Calculated properties

[rev-vdW-DF2//r2SCAN+rVV10] α-cristobalite SiO2(101) with 4.9 single silanols per nm², reaction O-HfI3* + H2O → O-HfI2(OH)* + HI (co-reactant's ligand exchange; following O-H* + HfI4 → O-HfI3* + HI; the grafted Hf is bonded to one O and one OH of the surface), 1.63 nm² cell (remark: r2SCAN+rVV10 missed its lab check on barriers): activation barrier (from the adsorbed state) = 0.96 eV, transition-state energy (relative to the separated reactants) = -0.08 eV, reverse barrier (from an intermediate) = 0.23 eV, overall barrier (largest rise from any state to a later one, desorption included) = 1.07 eV
[ωB97M-V//r2SCAN+rVV10 with a CCSD(T) cluster correction] otherwise H-saturated Si(001)(2×1), reaction Cl* + H* → HCl(g) (recombinative desorption; both atoms leave one Si atom) with both atoms from the first of two neighbouring top atoms that aren't dimerised (SiH-Cl and GeH-H), 2.36 nm² cell (remark: r2SCAN+rVV10 missed its lab check on barriers): activation barrier = 2.96 eV, reverse barrier (from the adsorbed products) = 0.62 eV